Compound; Space group; System; Theory; Remark; Result
Cu2CdSiTe2S2; C2; -; DFT-r2SCAN; signs depend on the cell's orientation; "piezoelectric strain tensor component d14 1.0 pC/N; piezoelectric strain tensor component d16 3.2 pC/N; piezoelectric strain tensor component d21 2.1 pC/N; piezoelectric strain tensor component d22 1.4 pC/N; piezoelectric strain tensor component d23 -2.3 pC/N; piezoelectric strain tensor component d25 0.1 pC/N"
Ba2YbIrO6; Fm-3m; at a temperature of 300 K; DFT-r2SCAN; -; "median phonon mean free path for heat conduction 17 nm; median group velocity vg of the heat carriers 2.3 km s⁻¹; median phonon scattering time for heat-carrying modes 8.2 ps"